Computed values

Task: estimate the PW91 result for tetragonal CaPbHf2O6 [P4/mmm, tetragonal] (remark: doubtful).
Answer: average electron effective mass 0.70 m0